Calculated properties

Calculations on Mg₂S₄Sn (space group P-3m1) with DFT-HSE06 yield a calculated Eg (direct) of 2.826 eV and a hole eff. mass (directional harmonic avg.) of 0.683 m_e. In the lab, Mg2S4Sn (orthorhombic, Pnma) shows a band gap of 2.05 eV (approximate).
Calculations on Lu₂SbTe (space group Fd-3m) with PET-MAD-S 1.6 (machine-learned potential) (remark: without LO-TO splitting) yield a highest Γ-point phonon frequency of 163 cm⁻¹.
Calculations on α-Mg₂O₇V₂ (space group P2₁/c) (-3% uniaxial strain along [010], other dimensions held) with DFT-HSE06 yield a ⟨dNN⟩ of 1.737 Å, a shortest center-to-vertex distance in the Mg coordination polyhedron of 1.987 Å and a distance from Mg to its farthest first-shell neighbor of 2.165 Å.
With AM05, we obtain for NbCo2 (space group P63/mmc) (-4.5% biaxial strain in the (10-10) plane) an electronic DOS in a window of about ±0.4 eV centered on the Fermi energy of 1.375 states/eV per atom, a spin polarisation in the vicinity of the Fermi level of -7.67 % and a highest spin magnetic moment among all atomic sites of 0.707 μB.
Calculations on C₇H₃ClN₂O₂ (space group P-1) (at 3 GPa) with r2SCAN+D3(BJ) (remark: doubtful) yield a hole eff. mass (directional harmonic avg.) of 2.796 m_e.
With DFT-PBEsol, we obtain for CaO₆PPd (space group P312) (-1.2% biaxial strain in the (0001) plane) (remark: doubtful: the average over energy may be far from the value at the Fermi level itself, and can even change the other way) an electronic DOS in a window of about ±0.2 eV centered on the Fermi energy of 0.679 states/eV per atom.
Calculations on CoIrLaO₆ (space group P312) with MACE-MPA-0 (machine-learned potential) yield a bulk elastic modulus of 117 GPa.
With SevenNet-l3i5 (machine-learned potential), we obtain for AlInN₃Sc (space group P3m1) (+1.2% uniaxial strain along [0001]) an atomic volume of 13.8 Å3/atom.
With DFT-r2SCAN, we obtain for fcc Cu (+3% uniaxial strain along [001]) a density ρ of 9.140 g cm⁻³, a ⟨dNN⟩ of 2.502 Å, a shortest center-to-vertex distance in the Cu coordination polyhedron of 2.502 Å, a distance from Cu to its farthest first-shell neighbor of 2.555 Å and a mean ε_trans of -1.169 %. In experiments on unstrained Cu (Fm-3m), the density is 8900 kg/m³ (300 K).
Calculations on PSe₂TeY₄ (space group P2/m) with MACE-MPA-0 (machine-learned potential) yield a shear modulus (VRH average) of 39.09 GPa, a modulus of elasticity (Hill average) of 98.83 GPa, a Poisson's ratio (Voigt–Reuss–Hill average) of 0.264, a polycrystalline longitudinal elastic wave velocity vl of 4.694 km/s, a transverse sound velocity vt of the polycrystalline aggregate of 2.657 km/s and a Debye temperature derived from elastic moduli of 300.1 K.
With DFT-HSE06, we obtain for As₂HfSn₂Zr (space group P4mm) (remark: doubtful: it includes the strain energy of another functional's geometry) a ΔHf of -0.57 eV/atom.
With DFT-PBEsol, we obtain for As₄HfNbTi₄Zr₂ (space group Amm2) an atomic volume of 16.7 Å3/atom.
Calculations on Hf₅Sb₄ (space group P6₃/mcm) with DFT-HSE06 yield a bulk elastic modulus of 120 GPa.
Calculations on CdPb2O2Cl2 (space group C2/m) with DFT-HSE06 yield a calculated Eg (direct) of 3.494 eV.
Calculations on Al₄As₃Sb (space group R3m) (-1% uniaxial strain along [0001]) with DFT-PBEsol yield an atomic volume of 24.3 Å3/atom.
With DFT (LDA), we obtain for Co₄RhRu (space group C2/m) an electronic DOS in a window of about ±0.2 eV centered on the Fermi energy of 1.679 states/eV per atom, a spin polarisation in the vicinity of the Fermi level of -39.14 % and a highest spin magnetic moment among all atomic sites of 1.770 μB.
Calculations on CsNa₂NbSe₄ (space group I-42m) with AK13 yield a hole eff. mass (directional harmonic avg.) of 1.947 m_e.
With DFT (LDA), we obtain for As4S3Te3 (space group Cm) an electron band mass of 0.15 m_e.
Calculations on Co3Pt3Cu (space group Cm) (+6.75% shear strain between [001] and [010]) with DFT-r2SCAN yield an electronic DOS in a window of about ±0.2 eV centered on the Fermi energy of 0.697 states/eV per atom, a spin polarisation in the vicinity of the Fermi level of -58.06 % and a highest spin magnetic moment among all atomic sites of 2.103 μB.
Calculations on Se₄Te₂V₂Zr (space group P3m1) (spins alternating (10-10) planes) with DFT-HSE06 yield a calculated Eg of 0.00 eV.
With mBJ, we obtain for CdHgSe₅Zn₃ (space group Imm2) (+2% biaxial strain in the (001) plane) an electron band mass of 0.17 m_e.
Calculations on Ag₂Al₂S₃Te (space group C2) (-0.8% uniaxial strain along [001]) with DFT-r2SCAN yield an electron band mass of 0.23 m_e.
With PET-OMat-S (machine-learned potential), we obtain for Br₂Cl₄CsMnNa (space group I-4m2) a lowest zone-center optical phonon frequency (negative if imaginary) of -77.18 cm⁻¹.
Calculations on AsGa₃N₅Sb₃ (space group P3m1) with r2SCAN+D4 yield an electronic DOS in a window of about ±0.4 eV centered on the Fermi energy of 0.214 states/eV per atom.
Calculations on CuGa₂Y₄Zn (space group R-3m) with DFT-r2SCAN yield a ΔHf of -0.52 eV/atom.
With DFT-HSE06, we obtain for Mg₂SnY₃ (space group P-3m1) (+2.4% biaxial strain in the (0001) plane, other dimensions held) an electronic DOS in a window of about ±0.2 eV centered on the Fermi energy of 0.469 states/eV per atom.
With DFT-r2SCAN, we obtain for Au₂ScSi₂Y (space group P3m1) a density ρ of 8.490 g cm⁻³, a ⟨dNN⟩ of 2.648 Å, a lattice parameter along the a axis of 4.282 Å, a unit-cell edge length c of 7.192 Å and a d_avg (Si site to first-shell neighbours) of 2.837 Å.
Calculations on AgAu₂Sb (space group Pmmm) with DFT-HSE06 (remark: doubtful) yield a ⟨vF⟩ of 13.53 10⁵ m/s.
Calculations on Al₂CoFeIr₂Ti₂ (space group P-4m2) with DFT-PBEsol yield an electronic DOS in a window of about ±0.2 eV centered on the Fermi energy of 0.333 states/eV per atom, a spin polarisation in the vicinity of the Fermi level of 14.38 % and a highest spin magnetic moment among all atomic sites of 0.942 μB.
With B3PW91, we obtain for Cl₅Rb₂Tl (space group I4mm) (on the lattice of Cs2TlCl5) a calculated Eg of 3.94 eV.
Calculations on Al₅As₄InP₂ (space group P3m1) (at 2 GPa) with DFT-HSE06 yield an atomic volume of 22.3 Å3/atom.
Calculations on Pt7Cu (space group Fm-3m) (at 2.5 GPa) with rSCAN yield an electronic DOS in a window of about ±0.2 eV centered on the Fermi energy of 1.173 states/eV per atom.